Simulation summary

Ru5Pt (No. 59) / r2SCAN / a-axis length 2.724 Å / unit cell dimension b 12.93 Å / c 4.712 Å / mass per unit volume 14.02 g/cm^3 / average distance from each atom to its closest neighbor 2.630 Å / shortest bond length from Ru to its first coordination sphere 2.590 Å
ordered Ge0.3Si0.7 (No. 44) / Tersoff (force field) / K_0 91 GPa
AgLiCuS2 (I-4m2), at 4 GPa / PBEsol / a-axis length 3.567 Å / c 11.60 Å / mass per unit volume 5.454 g/cm^3 / average distance from each atom to its closest neighbor 2.407 Å / shortest bond length from Li to its first coordination sphere 2.277 Å / longest Li–X distance (X = first-shell neighbor) 2.523 Å
copper scandium oxide (No. 123) / PBEsol / calculated E_gap 0.00 eV; vs expt.: CuScO2 (phase not stated): optical gap = 3.3 eV
MoWRu4Co2 (P-6m2), +2% biaxial strain in the (0001) plane, other dimensions held / PBE / D(E) averaged from about 0.2 eV below to about 0.2 eV above E_F 1.184 states/eV per atom / spin polarisation in the vicinity of the Fermi level -3.38 % / maximum spin magnetic moment on a single atom 1.461 Bohr magnetons / E_strain 18.85 meV per atom / mean in-plane stress (negative in compression) 10.66 GPa
Pb2SnCrS6 (No. 38) / MACE-MPA-0 (machine-learned potential) / atomic volume 28.4 A^3/atom
AgCu5Sn2 (No. 38) / PBEsol / E_form 0.03 eV per atom
LiBiPb2O6 (No. 146) / r2SCANh / calculated minimum direct band gap 2.110 eV
TaMoSe3Te (P3m1) / rev-vdW-DF2 / E_form -0.60 eV per atom
WMo (C2/m), +1.5% uniaxial strain along [010], other dimensions held / PBEsol / D(E) averaged from about 0.2 eV below to about 0.2 eV above E_F 0.545 states/eV per atom / E_strain 5.007 meV per atom / applied uniaxial stress (σ > 0 for tension) 7.005 GPa
ordered Ge0.375Si0.625 (No. 35) / SCAN / E_form 0.02 eV per atom
bismuth oxyselenide (No. 139), at 3 GPa / PBE (remark: without LO-TO splitting) / highest-frequency Γ mode without LO–TO splitting 435 cm⁻¹
magnesium selenate (No. 63), on the lattice of MgSO4 / mBJ / calculated E_gap 5.62 eV
GaAlNP (No. 26), +0.75% biaxial strain in the (001) plane / RPBE+D3 / E_strain 1.333 meV per atom / mean in-plane stress (negative in compression) 1.842 GPa
ordered Sn0.5Si0.5O2 (No. 3) / vdW-DF-cx / calculated E_gap 2.12 eV
Ca2Cr2O5 (No. 55), -2% biaxial strain in the (001) plane / PET-OMat-S (machine-learned potential) (remark: not the ground state) / E_strain 5.294 meV per atom / mean in-plane stress (negative in compression) -3.647 GPa